Calculated properties

Calculations on the coincidence interface of Ru(0001) with β-Si3N4(0001) (domain-matched at 25:3 surface unit cells, 30° twist, Si₃N₄ carrying strains of 2.6% and 2.6%) with DFT-r2SCAN (remark: not checked against measurements; an idealized interface) yield a work of separation on the Ru side of the interface, with the Ru interfacial layer left behind of 5.14 J/m².
With DFT-PBEsol, we obtain for the coincidence interface of Ru(0001) with Ti(0001) (matched at 16:13 surface cells, rotated by 13.9°, Ti strained by 2.2% and 2.2%) (remark: not checked against measurements; an idealized interface) a work of separation on the Ru side of the interface, with the Ru interfacial layer left behind of 4.83 J/m².